formula & space group & method & result \\
\hline
SrInMoF6 & P-31c & r2SCAN+U shifted to the HSE06 gap & n(0) 1.66; high-frequency dielectric constant 2.77; optical constant n at 589 nm 1.71; long-wavelength Δn 0.006; 589 nm birefringence 0.005; Abbe number 19 \\
CsRb2SbSe4 & I-4 & r2SCAN+rVV10 shifted to the HSE06 gap & n(0) 1.98; high-frequency dielectric constant 3.90; optical constant n at 589 nm 2.09; long-wavelength Δn 0.034; 589 nm birefringence 0.033; photon energy at which the direct absorption coefficient reaches 1 μm⁻¹ 3.01 eV \\
Mg(OH)Cl & P63mc & r2SCAN+rVV10 shifted to the HSE06 gap & n(0) 1.69; high-frequency dielectric constant 2.84; optical constant n at 589 nm 1.70; long-wavelength Δn 0.020; 589 nm birefringence 0.020; Abbe number 58 \\
Li10PbSi2O10 & C2/m & r2SCAN shifted to the HSE06 gap & n(0) 1.76; high-frequency dielectric constant 3.11; optical constant n at 589 nm 1.80; long-wavelength Δn 0.060; 589 nm birefringence 0.074; Abbe number 30 \\
Na2YIO6 & P21/c & r2SCAN shifted to the HSE06 gap & n(0) 1.79; high-frequency dielectric constant 3.19; optical constant n at 589 nm 1.81; long-wavelength Δn 0.002; 589 nm birefringence 0.002; Abbe number 45 \\
Sr3Lu2O6 & I4/mmm & r2SCAN shifted to the HSE06 gap & n(0) 1.87; high-frequency dielectric constant 3.51; optical constant n at 589 nm 1.91; long-wavelength Δn 0.056; 589 nm birefringence 0.061; Abbe number 38 \\
C5H5BrClN & Pca21 & r2SCAN+rVV10 shifted to the HSE06 gap & n(0) 1.82; high-frequency dielectric constant 3.31; optical constant n at 589 nm 1.87; long-wavelength Δn 0.292; 589 nm birefringence 0.336; Abbe number 22 \\
C16H18CdN12O2S2 & P-1 & r2SCAN+rVV10 shifted to the HSE06 gap & n(0) 1.81; high-frequency dielectric constant 3.28; optical constant n at 589 nm 1.86; long-wavelength Δn 0.240; 589 nm birefringence 0.268; Abbe number 21 \\
CaMnO3 & I4/mcm & r2SCAN+U shifted to the HSE06 gap & n(0) 2.60; high-frequency dielectric constant 6.76; optical constant n at 589 nm 2.96; long-wavelength Δn 0.109; 589 nm birefringence 0.245; photon energy at which the direct absorption coefficient reaches 1 μm⁻¹ 2.47 eV \\
Rb2KScBr6 & C2/m & r2SCAN+rVV10 shifted to the HSE06 gap & n(0) 1.72; high-frequency dielectric constant 2.97; optical constant n at 589 nm 1.76; long-wavelength Δn 0.009; 589 nm birefringence 0.009; Abbe number 27 \\
C20H15NO & P-1 & r2SCAN+rVV10 shifted to the HSE06 gap & n(0) 2.00; high-frequency dielectric constant 4.01; optical constant n at 589 nm 2.17; long-wavelength Δn 0.590; 589 nm birefringence 0.756; Abbe number 6.1 \\
C14H15NO & Pc & r2SCAN+rVV10 shifted to the HSE06 gap & n(0) 1.78; high-frequency dielectric constant 3.18; optical constant n at 589 nm 1.83; long-wavelength Δn 0.308; 589 nm birefringence 0.347; Abbe number 23 \\